Computed values

When (cyclopentadienyl)tris(dimethylamido)hafnium adsorbed on a full inhibitor layer of butyltrihydroxysilane (bound by Si(nBu)(OH)3 + H* → SiC4H11O2* + H2O; 2.8 per nm²), less one molecule per cell, on amorphous SiO$_2$ surface with an OH density of 4.1 nm⁻² (in-plane cell area 1.45 nm²) is calculated with transition-state theory on ωB97M-V//r2SCAN+rVV10 (remark: not checked against measurements; a better pose may have been missed; one patch of a glass that a learned potential made; the slab has a lower form; with estimated vibrations), the Arrhenius activation energy E$_a$,des for desorption of the intact molecule, T = 250 °C is 0.83 eV, the log10 of the first-order rate constant for molecular desorption in s⁻¹ at 150 °C is 9.2, the log10 of the first-order rate constant for molecular desorption in s⁻¹ at 250 °C is 11.1 and the log10 of the first-order rate constant for molecular desorption in s⁻¹ at 350 °C is 12.4.